First-principles data

Compound, Space group, Case, Method, Remark, Net moment [μB per atom]
NaCl-type NpTe(110), -, 10.8 Å thin film, DFT-LDA, -, 2.27
ReCr2O6(100), #136, 4.5 Å thin film, r²SCAN+rVV10, -, 0.78
VSnSe4, P-1, -, r²SCAN+D3(BJ), -, 0.19
MgMnAu2, P4/mmm, "(110) surface, 11.3 Å film", GGA-PBEsol, -, 1.05
VPd2Zn, P4/mmm, "(110) surface, 7.7 Å film", MS-B86bl, -, 0.51
Co5Pd, #123, -, r²SCAN, -, 1.59
Ni5AuCo2, #139, -, r²SCAN, -, 0.91
LiFeCl4, I-4, "(100) surface, 11.1 Å film", GGA-PBEsol, -, 0.83
CaFeNiAs2(100), #119, 7.9 Å thin film, HSE, not the ground state, 0.60
MnAuZn2, I-4m2, "(100) surface, 4.0 Å film", HSE, -, 1.18
Rb4IrO4, I4/m, "(100) surface, 16.3 Å film", DFT-LDA, not the ground state, 0.33
PrZnSbO(101), #129, 3.7 Å thin film, MGGAC, -, 0.50
MnSn2O2Cl2, C2/m, -, HSE, not the ground state, 0.71
MnNiP, #129, -, r²SCAN, -, 1.27
ZrFeSb, P63mc, "(11-20) surface, 10.8 Å film", DFT-LDA, -, 0.42
NaPrTiO4(100), #129, 7.4 Å thin film, r²SCAN, -, 0.29